* Cu2ZnGe5P8 (#81): HSE06 theoretical band gap 0.51 eV
* In4GeS4 (#205): r2SCANh theoretical band gap 2.16 eV
* SrPb4Se5 (#123): HSE06 theoretical band gap 0.96 eV
* ZnThN2 (#123): HSE06 theoretical band gap 0.00 eV
* TiRh2Be (#225): r²SCAN theoretical band gap 0.00 eV
* Nb3B2 (P4/mbm): r²SCAN theoretical band gap 0.00 eV [experiment: band gap 0 eV (metallic, no gap)]
* ThSiH2 (#156): HSE06 theoretical band gap 0.00 eV
* LaRu2Ga2B (#123): r²SCAN theoretical band gap 0.00 eV
* Co2Ti10N5TeI2 (#115): r²SCAN theoretical band gap 0.00 eV
* CdGaSbS (#31): r2SCAN+rVV10 theoretical band gap 0.62 eV
* zinc diselenite (ZnSe2O5) (#60): HSE06 theoretical band gap 4.41 eV
* KGeNbO5 (P-1): HSE06 theoretical band gap 4.75 eV